Simulation summary

diffusion of Cl along the Σ9 (221)[1-10] symmetric tilt grain boundary of fcc Ir
functional: PBEsol
remark: the same calculation in r2SCAN missed its lab check
migration barrier of the pair of substitutional Cl and a vacancy on Ir sites (along [1-10]): 2.19 eV
migration barrier of the pair of substitutional Cl and a vacancy on Ir sites (along [11-4]): 2.55 eV
migration barrier of the Cl interstitial or interstitialcy (along [1-10]): 0.57 eV
migration barrier of the Cl interstitial or interstitialcy (along [11-4]): 3.01 eV